{"formula": "Cr/1T-HfSe₂ monolayer with one upper-face Se monovacancy (one Cr atom, no substrate)", "case": "where it lands from below", "xc": "r²SCAN+rVV10", "Bader charge of Cr [e]": 0.83, "shortest Cr-Se distance [Å]": 2.40, "shortest Cr-Hf distance [Å]": 3.20}
{"formula": "one chromium atom on an unsupported 1H-MoSe₂ monolayer with a pair of selenium vacancies stacked directly above one another in the two faces", "case": "where it lands", "xc": "r²SCAN+rVV10", "Bader charge of Cr [e]": 0.69, "Hirshfeld moment of Cr [μB]": 4.20, "net spin moment [μB]": 4, "shortest Cr-Mo distance [Å]": 2.74}
{"formula": "one Cr atom on defect-free freestanding single-layer GaS", "case": "where it lands", "xc": "r²SCAN+rVV10", "Bader charge of Cr [e]": 0.88, "Hirshfeld moment of Cr [μB]": 3.82, "net spin moment [μB]": 4, "shortest Cr-S distance [Å]": 2.27, "shortest Cr-Ga distance [Å]": 2.42}